DFT results

ωB97M-V//ωB97X-D3(BJ) gives the gas-phase dissociation TaF4(SMe)⁺ → TaF3(SMe) + F⁺ (remark: not checked against measurements) a D(0 K) of 14.06 eV.
ωB97M-V//ωB97X-D3(BJ) gives the gas-phase dissociation AlMe2(hfac)⁺ → AlMe2 + hfac⁺ (rearranged) (hfac: hexafluoroacetylacetonato) (remark: not checked against measurements) a D(0 K) of 7.23 eV.
ωB97M-V//ωB97X-D3(BJ) gives the gas-phase dissociation ZrF(NMe2)2⁻ → Zr(NMe2)2 + F⁻ (remark: not checked against measurements; a ground state's spin is unsure; spin-contaminated) a D(0 K) of 3.86 eV.
ωB97M-V//ωB97X-D3(BJ) gives the gas-phase dissociation Zn(OH)(hfac)⁻ → Zn(OH) + hfac⁻ (hfac: hexafluoroacetylacetonato) (remark: not checked against measurements) a D(0 K) of 2.29 eV.
ωB97M-V//ωB97X-D3(BJ) predicts that the dissociation of IrHCl2⁻ into IrHCl⁻ and Cl in the gas phase (remark: not checked against measurements) has a D(0 K) of 3.98 eV.
ωB97M-V//ωB97X-D3(BJ) gives the gas-phase dissociation MgCl(OSiMe3)⁺ → Mg(OSiMe3)⁺ (rearranged) + Cl (remark: not checked against measurements) a D(0 K) of 2.84 eV.
ωB97M-V//ωB97X-D3(BJ) gives the gas-phase dissociation GeCl2(NEt2)⁺ → GeCl(NEt2)⁺ + Cl (remark: not checked against measurements; the ion is at best metastable) a D(0 K) of 2.84 eV.
ωB97M-V//ωB97X-D3(BJ) predicts that the gas-phase dissociation W(NtBu)(NMe2)⁺ → W(NtBu)⁺ + NMe2 (remark: not checked against measurements; a ground state's spin is unsure; spin-contaminated) has a D(0 K) of 3.94 eV.
ωB97M-V//ωB97X-D3(BJ) gives the gas-phase dissociation RhCp(CO)2⁻ → Rh(CO)2 + Cp⁻ (remark: not checked against measurements) a D(0 K) of 2.40 eV.
ωB97M-V//ωB97X-D3(BJ) predicts that the gas-phase dissociation BH(NH2)2⁺ → BH(NH2) + NH2⁺ (remark: not checked against measurements) has a D(0 K) of 7.35 eV.
ωB97M-V//ωB97X-D3(BJ) gives the gas-phase dissociation AlEt3⁻ → AlEt2⁻ + C2H5 (remark: not checked against measurements; the ion is at best metastable) a D(0 K) of 2.25 eV.
ωB97M-V//ωB97X-D3(BJ) gives the gas-phase dissociation Ir(MeCp)(C2H4)⁺ → Ir(MeCp) + C2H4⁺ (remark: not checked against measurements) a D(0 K) of 6.52 eV.
ωB97M-V//ωB97X-D3(BJ) gives the gas-phase dissociation W(O)Me⁺ → WMe⁺ + O (remark: not checked against measurements) a D(0 K) of 6.99 eV.
ωB97M-V//ωB97X-D3(BJ) predicts that the Zr(OH)⁻ + OH dissociation channel of gas-phase Zr(OH)2⁻ (remark: not checked against measurements) has a D(0 K) of 5.54 eV.
ωB97M-V//ωB97X-D3(BJ) gives the gas-phase dissociation SnMe2(CF3)⁻ → SnMe2⁻ + CF3 (remark: not checked against measurements) a D(0 K) of 3.42 eV.
ωB97M-V//ωB97X-D3(BJ) gives HfHF3⁺ → HfF3⁺ + H (gas phase) (remark: not checked against measurements) a D(0 K) of 0.29 eV.
ωB97M-V//ωB97X-D3(BJ) predicts that the gas-phase dissociation MgH(iPr)⁻ → Mg(iPr) + H⁻ (remark: not checked against measurements) has a D(0 K) of 2.26 eV.
ωB97M-V//ωB97X-D3(BJ) predicts that the gas-phase dissociation Mg(tBu)Cl⁺ → MgCl + tBu⁺ (remark: not checked against measurements) has a D(0 K) of 1.03 eV.
ωB97M-V//ωB97X-D3(BJ) gives the gas-phase dissociation TiHCl⁺ → TiH⁺ + Cl (remark: not checked against measurements) a D(0 K) of 3.59 eV.
ωB97M-V//ωB97X-D3(BJ) predicts that the gas-phase dissociation TiCl2(NEtMe)⁻ → TiCl(NEtMe) + Cl⁻ (remark: not checked against measurements) has a D(0 K) of 2.54 eV.
ωB97M-V//ωB97X-D3(BJ) gives the gas-phase dissociation SbI⁻ → Sb⁻ + I (remark: not checked against measurements) a D(0 K) of 2.65 eV.
ωB97M-V//ωB97X-D3(BJ) predicts that the gas-phase dissociation SiOBr2⁺ → SiOBr⁺ + Br (remark: not checked against measurements) has a D(0 K) of 2.21 eV.
ωB97M-V//ωB97X-D3(BJ) predicts that CO⁺ formation by elimination of neutral MoBr(CO) from gas-phase MoBr(CO)2⁺ (remark: not checked against measurements; a ground state's spin is unsure) has a D(0 K) of 7.63 eV.
ωB97M-V//ωB97X-D3(BJ) gives the gas-phase dissociation InMe2(CH2tBu)⁺ → InMe(CH2tBu) + CH3⁺ (remark: not checked against measurements) a D(0 K) of 4.91 eV.